Calculated properties

Calculations on monoclinic ordered Ga0.25Al0.75Sb (space group Cc) with LDA yield a me* of 0.07 mₑ.